Computed values

| Compound | Symmetry | System | Method | Result |
|---|---|---|---|---|
| GaNi7As2 (118) | I4/mmm | - | the study of adsorption in BEEF-vdW (on RPBE's structures) | BEEF-vdW ensemble spread of the H* binding energy 0.09 eV; BEEF-vdW ensemble spread of the S* binding energy 0.17 eV; BEEF-vdW ensemble uncertainty in the adsorption energy difference between H and S 0.11 eV |
| MoCoB | Pnma | (210) surface | the study of adsorption in BEEF-vdW (on RPBE's structures) | BEEF-vdW ensemble spread of the H* binding energy 0.07 eV; σ(E_ads) of CO from the BEEF-vdW ensemble 0.18 eV; BEEF-vdW ensemble uncertainty in the adsorption energy difference between H and CO 0.13 eV |
| Al2Mn3Ge (131) | Cmmm | - | the study of adsorption in BEEF-vdW (on RPBE's structures) | BEEF-vdW ensemble spread of the H* binding energy 0.08 eV; BEEF-vdW ensemble spread of the N* binding energy 0.28 eV; BEEF-vdW ensemble uncertainty in the adsorption energy difference between H and N 0.24 eV |
| ZrNbTc | I4mm | (001) surface | the study of adsorption in BEEF-vdW (on RPBE's structures) | BEEF-vdW ensemble spread of the H* binding energy 0.09 eV |
| Ti2HfGe (110) | P4_2/n | slab: large | the study of adsorption in BEEF-vdW (on RPBE's structures) | BEEF-vdW ensemble spread of the H* binding energy 0.10 eV |
| InPtPd6 (112) | C2/m | - | the study of adsorption in BEEF-vdW (on RPBE's structures) | BEEF-vdW ensemble spread of the H* binding energy 0.08 eV; BEEF-vdW ensemble spread of the O* binding energy 0.21 eV; BEEF-vdW ensemble uncertainty in the adsorption energy difference between H and O 0.19 eV |
| C40 VSi2 (11-21) | - | - | the study of adsorption in BEEF-vdW (on RPBE's structures) | BEEF-vdW ensemble spread of the H* binding energy 0.06 eV; σ(E_ads) of CH3 from the BEEF-vdW ensemble 0.11 eV; BEEF-vdW ensemble uncertainty in the adsorption energy difference between H and CH3 0.12 eV |
| Au3Sb (001) | Pmmn | - | the study of adsorption in BEEF-vdW (on RPBE's structures) | BEEF-vdW ensemble spread of the H* binding energy 0.22 eV; σ(E_ads) of OOH from the BEEF-vdW ensemble 0.29 eV; BEEF-vdW ensemble uncertainty in the adsorption energy difference between H and OOH 0.43 eV |
| Pd5ZrSi (001) | P4/mmm | - | the study of adsorption in BEEF-vdW (on RPBE's structures) | BEEF-vdW ensemble spread of the H* binding energy 0.07 eV; σ(E_ads) of CO from the BEEF-vdW ensemble 0.16 eV; BEEF-vdW ensemble uncertainty in the adsorption energy difference between H and CO 0.14 eV |
| GaFeCo2 (110) | Fm-3m | slab: large | the study of adsorption in BEEF-vdW (on RPBE's structures) | BEEF-vdW ensemble spread of the H* binding energy 0.08 eV; BEEF-vdW ensemble spread of the Cl* binding energy 0.13 eV; BEEF-vdW ensemble uncertainty in the adsorption energy difference between H and Cl 0.14 eV |
| Ni2GaO4 | Fd-3m | (100) surface | the study of adsorption in BEEF-vdW (on RPBE's structures) | BEEF-vdW ensemble spread of the H* binding energy 0.20 eV |
| MoZn7 | Fm-3m | (100) surface, slab: large | the study of adsorption in BEEF-vdW (on RPBE's structures) | BEEF-vdW ensemble spread of the H* binding energy 0.11 eV |
| η6-Sn4Cu5 (100) | - | - | the study of adsorption in BEEF-vdW (on RPBE's structures) | BEEF-vdW ensemble spread of the H* binding energy 0.10 eV |
| AlCo3Si5 (11-2) | C2/c | - | the study of adsorption in BEEF-vdW (on RPBE's structures) | BEEF-vdW ensemble spread of the H* binding energy 0.07 eV; BEEF-vdW ensemble spread of the S* binding energy 0.11 eV; BEEF-vdW ensemble uncertainty in the adsorption energy difference between H and S 0.13 eV |
| Pt3Te8 (10-10) | R-3 | - | the study of adsorption in BEEF-vdW (on RPBE's structures) | BEEF-vdW ensemble spread of the H* binding energy 0.10 eV; BEEF-vdW ensemble spread of the S* binding energy 0.15 eV; BEEF-vdW ensemble uncertainty in the adsorption energy difference between H and S 0.17 eV |
| AlCo4Fe3 (100) | P4/mmm | - | the study of adsorption in BEEF-vdW (on RPBE's structures) | BEEF-vdW ensemble spread of the H* binding energy 0.08 eV; BEEF-vdW ensemble spread of the S* binding energy 0.17 eV; BEEF-vdW ensemble uncertainty in the adsorption energy difference between H and S 0.15 eV |
| kingstonite (Rh3S4) | - | (100) facet | the study of adsorption in BEEF-vdW (on RPBE's structures) | BEEF-vdW ensemble spread of the H* binding energy 0.07 eV; σ(E_ads) of CO from the BEEF-vdW ensemble 0.15 eV; BEEF-vdW ensemble uncertainty in the adsorption energy difference between H and CO 0.15 eV |
| CaMgPb | Pnma | (101) surface | the study of adsorption in BEEF-vdW (on RPBE's structures) | BEEF-vdW ensemble spread of the H* binding energy 0.19 eV; σ(E_ads) of CO from the BEEF-vdW ensemble 0.27 eV; BEEF-vdW ensemble uncertainty in the adsorption energy difference between H and CO 0.13 eV |
| Ga3Ta5B (10-10) | P6_3/mcm | - | the study of adsorption in BEEF-vdW (on RPBE's structures) | BEEF-vdW ensemble spread of the H* binding energy 0.05 eV |
| Ga3Ni2 (0001) | P-3m1 | slab: large | the study of adsorption in BEEF-vdW (on RPBE's structures) | BEEF-vdW ensemble spread of the H* binding energy 0.06 eV; σ(E_ads) of CO from the BEEF-vdW ensemble 0.15 eV; BEEF-vdW ensemble uncertainty in the adsorption energy difference between H and CO 0.15 eV |
| Ti3ScN4 (201) | Cmmm | slab: large | the study of adsorption in BEEF-vdW (on RPBE's structures) | BEEF-vdW ensemble spread of the H* binding energy 0.19 eV; BEEF-vdW ensemble spread of the N* binding energy 0.09 eV; BEEF-vdW ensemble uncertainty in the adsorption energy difference between H and N 0.21 eV |
| ZnCoZr (130) | Cmcm | - | the study of adsorption in BEEF-vdW (on RPBE's structures) | BEEF-vdW ensemble spread of the H* binding energy 0.05 eV |
| AlHf3O (130) | Cmcm | slab: large | the study of adsorption in BEEF-vdW (on RPBE's structures) | BEEF-vdW ensemble spread of the H* binding energy 0.08 eV |
| Y2CuGeBi (11-28) | P6_3/mmc | - | the study of adsorption in BEEF-vdW (on RPBE's structures) | BEEF-vdW ensemble spread of the H* binding energy 0.12 eV; σ(E_ads) of CH3 from the BEEF-vdW ensemble 0.18 eV; BEEF-vdW ensemble uncertainty in the adsorption energy difference between H and CH3 0.08 eV |